Calculated properties

With r²SCAN+rVV10, we obtain for a 5-layer stack of WS2 in AbA BcB AbA CaC AcA stacking (sites lettered from the bottom, anions in capitals) a lattice constant (fixed at the lone layer's) of 3.173 Å.

With optB86b-vdW, we obtain for 4-layer MoS2 with AbA BcB CbC AcA stacking (sites lettered from the bottom, anions in capitals) (remark: not checked against measurements) a lattice constant (fixed at the lone layer's) of 3.161 Å, an interlayer binding energy (per interface) of 25.26 meV/Å², an electrostatic potential step (vacuum above minus below) of 0.0 mV and an out-of-plane 2D polarization (positive upward) of 0.000 pC/m.